Simulation summary

crystal & symmetry & functional & remark & ⟨d$_{NN}$⟩ (Li site, 6-fold coordination) [Å] \\
\hline
trigonal BiF$_6$Li & P312, #149 & PBEsol & doubtful & 2.062 \\